Computed values

* aqueous Zr-O scission with OH⁻ as the etching species (Zr(OH)₃-OZr(OH)₃ cluster for ZrO₂), hydrolysis in 1 M etchant with 2 extra explicit solvent waters: PBE0-D3(BJ)/SMD//B3LYP-D4 (remark: this method missed its lab check; includes the metal's uptake of water; the metal may hold too few waters; forms with a further bridge, which can be much lower, were left out) Gibbs energy of the reactant complex relative to the separated reactants (25 °C) -72.4 kJ/mol, Gibbs energy of the transition state relative to the separated reactants (Zr-O breaks, 25 °C) -31.6 kJ/mol, Gibbs energy of the product complex relative to the separated reactants (25 °C) -47.7 kJ/mol
* polar o-Hf₀.₅Zr₀.₅O₂ with 3.12% of the cations replaced by Sr and 1.56% of the O sites left vacant as compensation, (001)-oriented film at +2% biaxial strain, single Zr₁₆Hf₁₅SrO₆₃ special quasirandom structure: r2SCAN+rVV10 mean bond length of Sr 2.461 Å
* bixbyite In2O3 (Ia-3), Te on O's site, net spin 0 μB at charge +2 and 1 μB at charge +1: DD-r2SCAN (remark: one charge is never the lowest (negative U)) transition level above valence band (+2/+1) 2.74 eV, transition level below conduction band (+2/+1) 0.78 eV
* cubic CdTe (F4̄3m, cubic), (110)[11̄0] shear loading, all other σ_ij = 0: HSE06 on r2SCAN geometries (remark: past the first instability in r2SCAN; on a coarse k-mesh that may miss the band edges) band gap (at r2SCAN's highest stress) 0.00 eV
* HCOOH(ads) → HCOO(ads) + H(ads) on chd-precovered (1.3 nm⁻²) Ru(0001), 1.59 nm² cell, chd: 1,3-cyclohexadiene: harmonic transition-state theory on rev-vdW-DF2 (remark: this method missed its lab check on clean surfaces' barriers; the search may have missed a lower arrangement of the layer; any barrier to entering the layer is left out) log10 of the reaction probability per collision from the gas (300 °C, if the layer doesn't block it) 0.0
* monolayer BN on a polar monolayer of α-In2Se3-type Ga2Se3, √7×√7 on √3×√3 cells, rotated by 11°, the polar layer strained to fit, the polar layer's dipole towards BN, which lies on its fourfold side: optB86b-vdW (remark: not checked against measurements; sensitive to the choice of valence shells) interlayer binding energy 18.01 meV/Å², interlayer spacing between the facing atomic planes 3.460 Å
* an O vacancy near the interface of amorphous La2O3 on amorphous SiO2, 5.9 Å into the amorphous SiO2 from interface 1, total charge 0, reaction: Si-Si + HF → Si-F + H-Si: HSE06 + transition-state theory with a kT/h prefactor (remark: one path at one site in one model; an end point may not be fully relaxed; not checked against measurements) log10 of the zero-point-corrected forward rate per second (at 125 °C) 1.6, log10 of the zero-point-corrected forward rate per second (at 400 °C) 6.5, log10 of the zero-point-corrected reverse rate per second (at 125 °C) -19.9, log10 of the zero-point-corrected reverse rate per second (at 400 °C) -6.3
* monoclinic ZrO2 (P21/c), Cl on O's site next to La on Zr's site, charge -1, spin 1/2, on the O site with 3 Zr at a mean 2.09 Å, about C1 symmetry, nucleus: O with 4 Zr at 2.13 to 2.30 Å, 3.76 Å from the atom with the most spin: PBEsol on HSE06 geometries isotropic ¹⁷O hyperfine coupling a 0.01 MHz, axial ¹⁷O hyperfine coupling b (A∥ = a + 2b) -2.36 MHz, quadrupole coupling eQVzz/h of ¹⁷O -0.42 MHz, net spin on the atom (in its Voronoi cell) 0.023 electrons
* NbN (P-6m2), Sb migration by the vacancy mechanism, on Nb's site, paired with a vacancy of Nb, rich limits set by the pure elements or spontaneous vacancies, ignoring other compounds: RPBE on r2SCAN geometries (remark: the same calculation in r2SCAN missed its lab check; diffusion in real samples may be far faster) activation energy of diffusion with equilibrium vacancies (Nb-rich) 5.64 eV, activation energy of diffusion with equilibrium vacancies (N-rich) 3.73 eV
* ZrSiO4 (I41/amd), P on Si's site next to a vacancy of Zr, charge 0, spin 1/2, about C1 symmetry, nucleus: O with 1 Si at 1.70 Å and 1 Zr at 2.38 Å, with the most spin: DFT-HSE06 (remark: this charge is never the stable one) principal ¹⁷O hyperfine value (smallest in size) 89.4 MHz, principal ¹⁷O hyperfine value (middle in size) 92.7 MHz, principal ¹⁷O hyperfine value (largest in size) -303 MHz, core-polarization part of the isotropic ¹⁷O hyperfine coupling 110 MHz
* rock-salt MgO, N_O-Li_Mg complex, charge -1, spin 1/2, about C4v symmetry, nucleus: O with 6 Mg at 2.09 to 2.15 Å, 2.97 Å from the atom with the most spin, mean of 4 alike: DFT-HSE06 isotropic ¹⁷O hyperfine coupling a -4.71 MHz, axial ¹⁷O hyperfine coupling b (A∥ = a + 2b) -2.98 MHz, quadrupole coupling eQVzz/h of ¹⁷O -0.10 MHz, net spin on the atom (in its Voronoi cell) 0.015 electrons, net s spin on the atom (in its PAW sphere) 0.001 electrons, net p spin on the atom (in its PAW sphere) 0.013 electrons
* step MoF₆* + H* → MoF₅* + HF* on Si-terminated Mo₃Si(110) at a pre-existing H coverage of 14.8 per nm², 1.35 nm² of surface per periodic cell: harmonic transition-state theory on rev-vdW-DF2 (remark: this method missed its lab check on clean surfaces' barriers; the layer rearranges into a higher form than its reference, and a lower one may exist; may be too fast, as any rise to the separated fragments isn't counted) log10 of the forward rate constant in s⁻¹ (200 °C, per site at unit coverages) -6.1, log10 of the forward rate constant in s⁻¹ (300 °C, per site at unit coverages) -2.8, log10 of the forward rate constant in s⁻¹ (400 °C, per site at unit coverages) -0.5
* the reaction Si(CH3)3(OC(CH3)(CHC(CH3)(O)))* → acac* + Si(CH3)3* on Ni(111), acac: acetylacetonate: RPBE//rev-vdW-DF2 (remark: the reactant is unbound in this method, so this means little) activation barrier from the adsorbed reactant 1.45 eV
* amorphous Y₂O₃ network, reaction Y-O + NH3 → Y-NH2 + H-O of one molecule with one Y-O bond, one representative scissile bond (2.16 Å), attacked Y centre bound to 6 O, leaving-group O bound to 4 Y at 87°, 100° and 105° to the scissile bond: PBE0-D3(BJ) on r2SCAN+rVV10 geometries (remark: not checked against measurements; a learned potential made the glass; other bonds change too; the search is unsure in glasses with a metal; includes a lasting rearrangement of the glass) energy of the molecule beside the bond before it reacts (relative to the free gas and the empty glass) 1.61 eV
* α-cristobalite SiO2(101) with 4.9 single silanols per nm², reaction O-La(iPrCp)2* + O3 → O-La(iPrCp)(iPrCpO3)* (oxidant's insertion; following O-H* + La(iPrCp)3 → O-La(iPrCp)2* + iPrCpH; the grafted La is bonded to two O and two OH of the surface), 1.63 nm² cell: rev-vdW-DF2//r2SCAN+rVV10 (remark: not checked against measurements; other bonds change too; the reference surface relaxed to a lower form) reaction energy (from the separated reactants to the product) -2.36 eV
* bare Re(0001) substrate, ordered monolayer of the carboxylic acid C11H5F17O2 (R-COOH → RCOO* + ½ H2, R = 1H,1H,2H,2H-perfluorodecyl), surface density 3.81 molecules per nm², 1 in each cell: r2SCAN+rVV10 on rev-vdW-DF2 geometries (remark: this kind of calculation missed its lab check; such changes were mostly too negative) change in work function on coating 0.20 eV